Computed values

According to DFT (r2SCAN), the (010) surface of AcSnGe (space group Cmmm) has a surface energy of 0.67 J m-2. According to DFT (r2SCAN), the (010) surface of BaP10 (space group Cmc21) has an ionization potential (IP) of 4.13 eV. According to r²SCAN+D4, 1T-TiTe2 (space group P-3m1) has an energy cost of exfoliation per unit area (ΔE_exf) of 17.9 meV/Å^2. At the DFT (r2SCAN) level, Ta4Co8Ga3Al (space group P4/mmm) shows a ΔH_f of -0.40 eV per atom. According to r²SCAN+rVV10, PbZn2O4 (space group P4122) has a ΔH_f of -1.38 eV per atom. According to DFT (r2SCAN), CsScS2 (space group P3121) has a mass density of 2.87 g/cm³, an energy above the convex hull of competing phases of 112 meV per atom and a cohesive energy E_c of 4.51 eV per atom. At the DFT (r2SCAN) level, Ti4NiCd4 (space group I4/mmm) shows a volume of 17.9 Å³/atom. At the DFT (r2SCAN) level, MgAl10O16 (space group R3m) shows a shallow-donor binding energy in the hydrogenic effective-mass approximation of 106.0 meV, an effective donor Bohr radius a_D of 8.1 Å and a static dielectric constant for point-charge screening of 8.4. According to r²SCAN+rVV10, Ba3Y2O5 (space group I4/mmm) (remark: the magnetic order is undecided) has a max. atomic moment of 0.08 μB, a μ_0M of 0.09 T and a Fermi-level spin polarization magnitude of 53 %. At the DFT (r2SCAN) level, AgBi8Sc7(BO3)16 (space group P-1) shows a shear elastic modulus of 60 GPa and a Young's modulus of 157 GPa. At the DFT (r2SCAN) level, CoIr14Ga16 (space group Fm-3m) shows a ΔH_f of -0.42 eV per atom. At the r²SCAN+U level, Sr16Co7AuMo8O48 (space group P-1) shows a volume of 12.6 Å³/atom. At the DFT (r2SCAN) level, Mg3Rh2Pd2Pb (space group P4/mmm) shows a mass density of 8.98 g/cm³, a cohesive energy E_c of 3.87 eV per atom and an electronic DOS g(E_F) of 0.335 per eV per atom. According to r²SCAN+rVV10, Nd3Zn2Cl2 (space group I4/mmm) has a mass density of 6.41 g/cm³, an energy above the convex hull of competing phases of 88 meV per atom and an electronic DOS g(E_F) of 0.50 per eV per atom. At the DFT (r2SCAN) level, Mg6B14O25(PO4)Cl (space group F23) shows a Wulff-shape surface energy Σγ_hkl A_hkl/ΣA_hkl of 0.99 J m-2, a particle flatness (Wulff model) of 1, an elongation of the crystal's equilibrium form of 1, a Wulff crystal sphericity of 0.90 and a formation energy E_f of 5 nm NPs of -2.619 eV per atom. At the DFT (r2SCAN) level, LiRe3N6 (space group P63/mcm) shows a mass density of 9.70 g/cm³, an energy above the convex hull of competing phases of 279 meV per atom, a cohesive energy E_c of 5.31 eV per atom and an electronic DOS g(E_F) of 0.36 per eV per atom. According to DFT (r2SCAN), Co16Si15As (space group R3) (NSP calculation) has a ΔH_f of -0.43 eV per atom. According to DFT (r2SCAN), Hf9Zr12N22 (space group P3m1) has a mass density of 9.61 g/cm³, an energy above the convex hull of competing phases of 45 meV per atom, a cohesive energy E_c of 7.27 eV per atom and an electronic DOS g(E_F) of 0.14 per eV per atom. At the r²SCAN+rVV10 level, CsRbSc2O4 (space group P-6m2) shows a ΔH_f of -2.94 eV per atom. At the hybrid DFT (HSE06) level, Cd2Ga2S5 (space group C2) shows a calculated band-gap energy of 2.88 eV. According to DFT (r2SCAN), Ir4B3 (space group Immm) has a net spin moment of 0.00 Bohr magnetons per atom. According to DFT (r2SCAN), Ti2CN (space group R-3m) has a ΔH_f of -1.48 eV per atom. At the r²SCANh level, La8GaTa6TcO32 (space group P1) shows a calculated minimum direct energy gap of 2.17 eV, a calculated band gap with SOC of 2.16 eV, a mass density of 7.37 g/cm³ and an energy above the convex hull of competing phases of 28 meV per atom. At the DFT (r2SCAN) level, InZr3S6 (space group P-31m) shows a mass density of 3.57 g/cm³, an energy above the convex hull of competing phases of 13 meV per atom, a cohesive energy E_c of 5.32 eV per atom and an electronic DOS g(E_F) of 0.35 per eV per atom.